Computed values

* (10-10)-oriented Hf6AuAs2 surface [#189], film thickness 19.3 Å: DFT (r2SCAN) surface formation energy 1.74 J m⁻²